DFT results

formula  system  functional  remark  result
amorphous phase of In-Ga-Zn-O with 1:1:2 cation stoichiometry  O atom (bonded to 2 In and 2 Zn at 1.93 to 2.21 Å), melt-quench model no. 6, without defects  HSE06 on r2SCAN geometries  such values missed their lab check; a learned potential made the glass  quadrupole coupling C_Q of ¹⁷O -2.57 MHz
reactant complex of the gas-phase protolysis Rh(cod)Cp + HCOOH → Rh(HCOO)(cod) + CpH  singlet; cod: 1,5-cyclooctadiene  ωB97X-D3(BJ)  -  Rh-C distance (bond that the reaction breaks) 2.20 Å; Rh-C Mayer bond order (bond that the reaction breaks) 1.88; H-O distance (bond that the reaction breaks) 0.99 Å; H-O Mayer bond order (bond that the reaction breaks) 0.87; Rh-O distance (bond that the reaction forms) 3.49 Å; Rh-O Mayer bond order (bond that the reaction forms) 0.00